| crystal | system | theory | remark | result |
|---|---|---|---|---|
| hydrogen-covered 2×1 silicon (001) surface | band of the wag of GeH2 bonded to two Si (mixed with the twist of GeH2 bonded to two Si; one mode per cell) at the reacting site before the step H* + H* → H2(g) (with one atom from each of two neighbouring top atoms that aren't dimerised (SiH-H and GeH-H); each site atom also has an outer H), A_cell = 2.4 nm² | r2SCAN+rVV10 | not checked against measurements; this method's intensities are noisy on Si and Ge, and weak ones by twofold or more | infrared intensity (per cell, field normal to the surface) 0.1 km/mol |
| β-Si3N4(0001) with 6.0 NH2 and 6.0 NH per nm² | band of the antisymmetric Mo-Cl stretch of Cl bonded to Mo (mixed with the skeletal bend at Mo bonded to four Cl and N; one mode per cell) at the reacting site before the step N-MoCl4* + NH3 → N-MoCl3(NH2)* + HCl (earlier: MoCl5 binds at N-H and loses Cl as HCl; one surface proton had also moved), 1.5 nm² cell | GGA-PBEsol | not checked against measurements; less sure, as it couples to atoms that were held | infrared intensity (per cell, field normal to the surface) 0.1 km/mol |
| amorphous SiO2 with 4.1 OH per nm² | band of the Si-O stretch of OH bonded to Si (mixed with the motion of the slab's own bonds; one mode per cell) at the reacting site before the step O-H* + O-SiCl3* → (O)2SiCl2* + HCl (earlier: SiCl4 binds at O-H and loses Cl as HCl), 1.5 nm² cell | rev-vdW-DF2 | not checked against measurements; one small patch, and a learned potential made the glass | infrared intensity (per cell, field normal to the surface) 9.5 km/mol |
| clean Si0.25Ge0.75(001)-2×1 | band of the rock of SiH3 bonded to Si (2 modes per cell) at the reacting site after the step Si2H6(g) → Si2H5* + H* (at the two atoms of one dimer (bare Si and bare Si)), 2.5 nm² cell | rev-vdW-DF2 | not checked against measurements; the product may have lower forms | infrared intensity (per cell, field normal to the surface) 4.4 km/mol |
| bare AlN(10-10) | band of the Mo-Cl stretch of Cl bonded to Mo (mixed with the motion of the slab's own bonds; one mode per cell) at the reacting site after the step MoO2Cl2 → MoO2Cl* + Cl*, A_cell = 0.9 nm² | rev-vdW-DF2 | not checked against measurements; the product may have lower forms; less sure, as it couples to atoms that were held | infrared intensity (per cell, field normal to the surface) 14 km/mol |
| Ge(100)-(2×1) with 0.5 ML OH and 0.5 ML H (one of each on every dimer, OH all on one side of the row) | band of the C-C stretch of CH3 bonded to C (mixed with the N-C stretch of CH3 bonded to N; the higher in wavenumber of 2 such; one mode per cell) at the reacting site after the step O-H* + Hf(NEtMe)4 → O-Hf(NEtMe)3* + HNEtMe, A_cell = 1.3 nm² | GGA-PBEsol | not checked against measurements; the product may have lower forms; rough, from few k-points | infrared intensity (per cell, summed over both in-plane directions) 40 km/mol |
| bare (0001) surface of α-Al2O3 | band of the antisymmetric C-H stretch of CH3 bonded to N (one mode per cell) at the reacting site after the step SiMe3(NMe2) → SiMe3* + NMe2*, A_cell = 1.4 nm² | GGA-PBEsol | not checked against measurements; the product may have lower forms | infrared intensity (per cell, field normal to the surface) 3.4 km/mol |
| hydroxylated monoclinic HfO2(-111), with 2.3 terminal OH and 2.3 bridging OH per nm² | band of the torsion of OH bonded to Hf (mixed with the motion of the slab's own bonds; one mode per cell) at the reacting site before the step O-H* + Hf(OMe)4 → O-Hf(OMe)3* + MeOH, 1.3 nm² cell | rev-vdW-DF2 | not checked against measurements; less sure, as it couples to atoms that were held | infrared intensity (per cell, field normal to the surface) 17 km/mol |
| GaN(10-10), with one OH on each top Ga and one H on each top N | band of the torsion of OH bonded to Ga (mixed with the skeletal bend at NH bonded to three Ga; 6 modes per cell), 1.0 nm² cell | rev-vdW-DF2 | not checked against measurements; less sure, as it couples to atoms that were held | infrared intensity (per cell, field normal to the surface) 50 km/mol |
| Ru(0001) (clean) | band of the antisymmetric deformation of CH3 bonded to N (the lower in wavenumber of 2 such; 2 modes per cell) at the reacting site after the step Hf(NMe2)4 → Hf(NMe2)3* + NMe2*, A_cell = 1.0 nm² | r2SCAN+rVV10 | not checked against measurements; the product may have lower forms | infrared intensity (per cell, field normal to the surface) 0.9 km/mol |
| hydrogen-terminated Si0.5Ge0.5(100) (2×1 reconstruction, one hydrogen atom at each end of every dimer) | band of the Si-H stretch of SiH bonded to two Ge and Si (mixed with the Si-H stretch of SiH bonded to three Ge; 2 modes per cell) at the reacting site before the step Si-H* + Hf(NMe2)4 → Si-Hf(NMe2)3* + HNMe2, A_cell = 1.2 nm² | rev-vdW-DF2 | not checked against measurements; one random arrangement of the alloy | infrared intensity (per cell, field normal to the surface) 46 km/mol |
| sphalerite-type ZnS(110) with a 2:1 mix of molecular and dissociated (SH + H) H2S, totaling one molecule per surface Zn | band of the torsion of SH2 bonded to Zn (2 modes per cell), A_cell = 1.2 nm² | GGA-PBEsol | not checked against measurements; rough, from few k-points | infrared intensity (per cell, summed over both in-plane directions) 210 km/mol |